According to HSE06 + one-dimensional multiphonon theory, the Mg_In defect in bixbyite In2O3 (on the In site with 6 O neighbours at a mean 2.19 Å, net spin 2 μB at charge +1 and 1 μB at charge 0) (remark: the same atoms are lower as another defect; the host also self-traps holes; from an extrapolated curve; such values missed their lab check badly, and real capture can be far faster) has a direct multiphonon hole capture cross-section at room temperature, charge state 0 of 2.1e-15 cm², a direct multiphonon hole capture cross-section at 150 K, charge state 0 of 1.5e-15 cm², a direct multiphonon hole capture cross-section at 450 K, charge state 0 of 2.6e-15 cm², a nonradiative hole capture coefficient at room temperature, direct multiphonon emission, for a centre initially in charge state 0 of 1.1e-08 cm³/s and an activation energy of the hole capture cross section near 300 K for charge state 0 of 0.01 eV.

According to HISS + one-dimensional multiphonon theory with HSE06 coupling, the O_C–Sc_Si center in 4H-CSi (on the hexagonal site of C and the quasi-cubic site of Si, net spin 1 μB at charge 0 and 0 μB at charge -1) (remark: such values missed their lab check badly, and real capture can be far faster) has a direct MPE electron capture cross section at room temperature (initial charge 0) of 8.9e-15 cm².

At the r2SCAN + one-dimensional multiphonon theory with HSE06 coupling level, the C_O–Si_Hf center in monoclinic HfO2 (P2_1/c, No. 14) (on the O site with 4 Hf neighbours at a mean 2.20 Å, net spin 0 μB at charge 0 and 1 μB at charge -1) (remark: it has rearranged away from the named sites; one charge is never the lowest (negative U); a lower electronic state was found; one vibration describes it poorly; from an extrapolated curve; such values missed their lab check badly, and real capture can be far faster) shows a direct MPE electron capture cross section at room temperature (initial charge 0) of 7e-15 cm².

At the HSE06 + one-dimensional multiphonon theory level, the Be_Ga–V_Ga center in wurtzite GaN (net spin 2 μB at charge +2 and 1 μB at charge +1) (remark: the same atoms are lower as another defect; such values missed their lab check badly, and real capture can be far faster) shows a direct multiphonon hole capture cross-section at room temperature, charge state +1 of 1.1e-17 cm², a direct multiphonon hole capture cross-section at 150 K, charge state +1 of 2.7e-18 cm², a direct multiphonon hole capture cross-section at 450 K, charge state +1 of 1.9e-17 cm², a nonradiative hole capture coefficient at room temperature, direct multiphonon emission, for a centre initially in charge state +1 of 1.1e-10 cm³/s and an activation energy of the hole capture cross section near 300 K for charge state +1 of 0.04 eV.

At the HISS + one-dimensional multiphonon theory with HSE06 coupling level, the Ta_i defect in beta-N4Si3 (net spin 2 μB at charge +1 and 1 μB at charge 0) (remark: other routes probably dominate; such values missed their lab check badly, and real capture can be far faster) shows a direct MPE electron capture cross section at room temperature (initial charge +1) of 5.8e-24 cm².

At the r2SCAN + one-dimensional multiphonon theory with HSE06 coupling level, the C_O–V_O center in corundum (Al2O3) (net spin 1 μB at charge -1 and 0 μB at charge -2, in a metastable form at charge -2) (remark: such values missed their lab check badly, and real capture can be far faster) shows a direct MPE electron capture cross section at room temperature (initial charge -1) of 4.3e-18 cm².

At the r2SCAN + one-dimensional multiphonon theory with HSE06 coupling level, the P_Si defect in zircon (O4SiZr) (net spin 1 μB at charge 0 and 0 μB at charge -1, in a metastable form at charge 0) (remark: one charge is never the lowest (negative U); it has rearranged away from the named sites; a lower electronic state was found; one vibration describes it poorly; near or past the s-wave limit, so it only shows fast capture; such values missed their lab check badly, and real capture can be far faster) shows a direct MPE electron capture cross section at room temperature (initial charge 0) of 4.6e-15 cm².

According to HSE06 + one-dimensional multiphonon theory, N on O's site in HfZrO4 (Pc) (on the O site with 2 Hf + 2 Zr neighbours at a mean 2.19 Å, net spin 0 μB at charge +5 and 1 μB at charge +4, in a metastable form at charge +5) (remark: it has rearranged away from the named sites; one charge is never the lowest (negative U); an unsure charge correction; a lower structure may be missing; the host also self-traps holes; the repulsion is overstated; such values missed their lab check badly, and real capture can be far faster) has a direct multiphonon hole capture cross-section at room temperature, charge state +4 of 2.7e-23 cm², a direct multiphonon hole capture cross-section at 450 K, charge state +4 of 1.1e-21 cm², a nonradiative hole capture coefficient at room temperature, direct multiphonon emission, for a centre initially in charge state +4 of 2e-16 cm³/s and an activation energy of the hole capture cross section near 300 K for charge state +4 of 0.26 eV.

At the DD-r2SCAN + one-dimensional multiphonon theory with HSE06 coupling level, the V_Al defect in rhombohedral AlLaO3 (R-3c, No. 167) (net spin 1 μB at charge -2 and 0 μB at charge -3) (remark: one charge is never the lowest (negative U); the carrier changes its orbital on the way; from an extrapolated curve; near or past the s-wave limit, so it only shows fast capture; such values missed their lab check badly, and real capture can be far faster) shows a direct multiphonon hole capture cross-section at room temperature, charge state -3 of 1.3e-13 cm².

According to HISS + one-dimensional multiphonon theory with HSE06 coupling, the N_O defect in rutile GeO2 (net spin 1 μB at charge 0 and 0 μB at charge -1) (remark: other routes probably dominate; depends on where the coupling is taken; such values missed their lab check badly, and real capture can be far faster) has a direct MPE electron capture cross section at room temperature (initial charge 0) of 8.3e-19 cm².

According to DD-r2SCAN + one-dimensional multiphonon theory with HSE06 coupling, Cu on Ga's site in zinc-blende GaAs (F-43m) (net spin 2 μB at charge 0 and 1 μB at charge -1) (remark: from an extrapolated curve; such values missed their lab check badly, and real capture can be far faster) has a direct multiphonon hole capture cross-section at room temperature, charge state -1 of 2.1e-15 cm².

According to r2SCAN + one-dimensional multiphonon theory with HSE06 coupling, the Fe_Ga–H_i center in beta-Ga2O3 (on the Ga site with 6 O neighbours at a mean 2.00 Å, net spin 4 μB at charge +2 and 5 μB at charge +1) (remark: the pair isn't bound at some charges; other routes probably dominate; such values missed their lab check badly, and real capture can be far faster) has a direct MPE electron capture cross section at room temperature (initial charge +2) of 5.3e-24 cm².